Simulation summary

compound	symmetry	system	method	remark	result
Li2ZnSnSe4	Pc	Pb substituting for Li (site 1 of 2), 1 in 8	DFT-LDA	doubtful: it includes the strain energy of another functional's geometry	ΔE_sub 2.62 eV
La8IrRuZn6	Cmmm	-	SOGGA	-	calculated band-gap energy 0.00 eV